Q: What does r²SCAN give for hexagonal Hf3YN4 (P6_3/mmc)?
A: The lattice constant a is 3.243 Å, the c-axis lattice parameter is 21.48 Å, the calculated density is 11.55 g cm⁻³ and the mean distance to the closest neighbouring atom is 2.269 Å.

Q: What does GGA-PBEsol give for rhombohedral Sn2Mn3Se2 (R-3m) (no spin)?
A: The lattice constant a is 5.323 Å, the c-axis lattice parameter is 14.00 Å, the calculated density is 8.126 g cm⁻³ and the mean distance to the closest neighbouring atom is 2.428 Å.

Q: What does HSE give for triclinic AgNaI6 (P-1) (+0.75% biaxial strain in the (001) plane)?
A: The lattice constant a is 4.773 Å, the cell length b is 7.739 Å, the c-axis lattice parameter is 10.33 Å, the calculated density is 3.952 g cm⁻³, the mean distance to the closest neighbouring atom is 2.765 Å and the d_min(I–first shell) is 2.689 Å.

Q: What does r²SCAN give for Zn3Hg2S4Te (Imm2) (-0.8% biaxial strain in the (001) plane)?
A: The lattice constant a is 3.997 Å, the cell length b is 4.036 Å, the c-axis lattice parameter is 29.16 Å, the calculated density is 6.023 g cm⁻³, the mean distance to the closest neighbouring atom is 2.425 Å and the d_min(Te–first shell) is 2.590 Å.

Q: What does HSE give for Ba2BiTaO6 (C2/m)?
A: The lattice constant a is 10.44 Å, the cell length b is 6.036 Å, the c-axis lattice parameter is 6.092 Å, the calculated density is 8.060 g cm⁻³, the mean distance to the closest neighbouring atom is 2.167 Å and the conventional unit cell angle β is 125.3 °.

Task: estimate the HSE result for monoclinic Zn4CdSe3Te2 (Cm) (+1.6% biaxial strain in the (001) plane).
Answer: lattice constant a 14.16 Å, cell length b 4.273 Å, c-axis lattice parameter 10.35 Å, calculated density 5.352 g cm⁻³, mean distance to the closest neighbouring atom 2.547 Å and d_min(Se–first shell) 2.496 Å

Task: estimate the GGA-PBEsol result for tetragonal Sn3NiEu (I4mm) (+1.6% biaxial strain in the (001) plane).
Answer: lattice constant a 4.745 Å, c-axis lattice parameter 10.46 Å, calculated density 7.991 g cm⁻³, mean distance to the closest neighbouring atom 2.668 Å, d_min(Sn–first shell) 2.439 Å and longest center-to-vertex distance in the Sn coordination polyhedron 2.525 Å

Q: What does r²SCAN give for Ag4TeS5 (I4/m) (at 5 GPa)?
A: The lattice constant a is 8.369 Å, the c-axis lattice parameter is 5.228 Å, the calculated density is 6.524 g cm⁻³, the mean distance to the closest neighbouring atom is 2.587 Å, the d_min(Ag–first shell) is 2.582 Å and the longest center-to-vertex distance in the Ag coordination polyhedron is 2.723 Å.